Calculated properties

Calculations on the (011̄2) surface plane of delafossite AuAlO₂ (R3̄m) with DFT (r2SCAN) yield a VBM depth below vacuum of 4.72 eV. With r2SCAN+rVV10, we obtain for the (010) surface of IrSbS (Pca21) a VBM depth below vacuum of 5.56 eV. Calculations on the (120) surface of Zn5SeS4 (I-4) with r2SCAN+rVV10 yield a VBM depth below vacuum of 6.23 eV. Calculations on the (100) surface plane of cubic cadmium peroxide with DFT (r2SCAN) yield a VBM depth below vacuum of 4.84 eV. With DFT (r2SCAN), we obtain for the (001) surface plane of GdAgTe₂ (P4̄2₁m) a VBM depth below vacuum of 5.32 eV. With r2SCAN+U, we obtain for the (110) surface plane of kosmochlor (NaCrSi₂O₆) a VBM depth below vacuum of 6.20 eV. With r2SCAN+rVV10, we obtain for the (100) surface of rock-salt SrTe (Fm-3m) a VBM depth below vacuum of 4.73 eV. With DFT (r2SCAN), we obtain for the (001) surface plane of Sr₂CuFeO₃S (P4/nmm) a VBM depth below vacuum of 2.74 eV. Experimentally, SiO2 (amorphous) has an ionisation energy of 9.4 eV. Calculations on the (20-1) surface of moganite (SiO2) (C2/c) with DFT (r2SCAN) yield a VBM depth below vacuum of 8.44 eV. Calculations on the (213̄1) surface plane of phenacite (beryllium orthosilicate) with DFT (r2SCAN) yield a VBM depth below vacuum of 7.73 eV. With DFT (r2SCAN), we obtain for the (101̄2) surface plane of Ca₂VO₃ (P3̄m1) a VBM depth below vacuum of 1.54 eV. Calculations on the (0001) surface of Al2Se3 (R-3m) with r2SCAN+rVV10 yield a VBM depth below vacuum of 6.54 eV.